Co₅Al₂Te₃ [P2₁/m] was studied in r2SCAN+rVV10, where its cell volume per atom equals 17.0 Å³/atom. Within r2SCAN+DMFT at 600 K with a fixed double counting, paramagnetic, Hf12Zr3CrC16 [Im-3m] (double counting: fixed, bands: r2scan, kelvin: 600) is found to have a DMFT gap in the paramagnetic phase of 0.0 eV, a maximum single-axis long-lived local moment of the paramagnetic phase from DMFT of 1.95 μ_B and a largest DMFT instantaneous on-site magnetic moment (z component) of 2.57 μ_B. Within r2SCAN+U, CuSiO3 [Cmc21] is found to have a rigidity modulus of 41 GPa and a Young modulus of 91 GPa. SiNBr [Pca2₁] (carriers: electrons) was studied in HSE06, where its minimum same-k energy spacing from the lowest conduction band to the next near the conduction band minimum in HSE06 equals 0.42 eV and its HSE06 minimum same-k energy spacing from the lowest conduction band to the next near the conduction band minimum (up to 5 eV) equals 0.42 eV. Within r²SCAN, Ag₂OF [Pnna] is found to have a magnetic moment of 0.00 μ_B/atom. Within r2SCAN+rVV10, Bi-II is found to have a magnetic moment of 0.00 μ_B/atom. NbCr₂C₂ [P6₃/mmc] was studied in r²SCAN, where its cell volume per atom equals 11.2 Å³/atom. MgMo₂CN₂ [R3̄m] was studied in r²SCAN, where its formation energy equals -0.71 eV atom⁻¹. Within r²SCAN, MgB2C2 [Pnnm] is found to have a magnetic moment of 0.00 μ_B/atom. YCo₂Cu₃ [Cmmm] was studied in r²SCAN, where its density ρ equals 7.75 g/cc, its energy above the convex hull of competing phases equals 69 meV atom⁻¹, its E_coh equals 4.30 eV atom⁻¹ and its electronic DOS g(E_F) equals 0.43 per eV per atom. CrOsO₄ [P2₁2₁2] was studied in r²SCAN, where its rigidity modulus equals 109 GPa and its Young modulus equals 284 GPa. CaB₂TeO₆ [P3̄1c] was studied in r²SCAN, where its cell volume per atom equals 11.8 Å³/atom. Within r²SCAN, Sr3Mo2Al3 [Pmm2] is found to have a cell volume per atom of 30.3 Å³/atom. Within r2SCAN+rVV10, ScIn3Se6 [Pm] is found to have a density ρ of 5.32 g/cc, an energy above the convex hull of competing phases of 23 meV atom⁻¹ and an E_coh of 3.81 eV atom⁻¹. YOsO₄ [P2₁/c] was studied in HSE06, where its computed direct band gap equals 2.24 eV. Within r2SCAN+rVV10, Cu₂P₂O₇ [C2/c] is found to have a density ρ of 3.97 g/cc, an energy above the convex hull of competing phases of 26 meV atom⁻¹, an E_coh of 5.03 eV atom⁻¹ and an electronic DOS g(E_F) of 0.00 per eV per atom. Nb₂B₃S [P3̄m1] was studied in a learned potential, on a structure that the potential relaxed and DFT didn't, where its mean atomic volume of the structure optimised with a machine-learned potential and not with DFT equals 11.42 Å³/atom, its formation energy from a machine-learning potential on its own relaxed structure without DFT relaxation equals -0.899 eV atom⁻¹ and its ΔE_MLIP vs. competing phases (MLIP-relaxed, not DFT-relaxed) equals 10 meV atom⁻¹. Cu8Mg3O16 [P-4] was studied in r²SCAN (remark: the magnetic order is undecided), where its highest magnetic moment on any atom equals 0.21 μ_B, its magnetization equals 0.08 T, its magnitude of the spin polarization at the Fermi level equals 100 % and its FM stabilisation energy against the most favourable competing order equals 2 meV per magnetic atom. Within diffusion Monte Carlo on cohesion (with LDA's fixed nodes), Be₃₇Si₅P₂₆ [C222] is found to have a diffusion Monte Carlo cohesive energy of 3.76 eV atom⁻¹. TaMoO₄ [I4₁md] was studied in r²SCAN, where its computed direct band gap equals 0.62 eV. GeSb₂Se₅ [P2₁/c] was studied in r2SCAN+rVV10, where its cell volume per atom equals 28.4 Å³/atom. nickeline (NiAs) [P63/mmc] was studied in r2SCAN+rVV10, where its density ρ equals 7.95 g/cc, its E_coh equals 4.30 eV atom⁻¹ and its electronic DOS g(E_F) equals 0.456 per eV per atom. When it is measured, the density is 7.78 g/cm³ (nickeline, from specific gravity). Sr₂YMn₂FeO₉ [P3̄c1] was studied in HSE06, where its highest magnetic moment on any atom equals 3.95 μ_B, its magnetization equals 0.00 T and its FM stabilisation energy against the most favourable competing order equals -3 meV per magnetic atom. CuV₈O₂₀ [C2] was studied in r²SCAN, where its cell volume per atom equals 12.7 Å³/atom.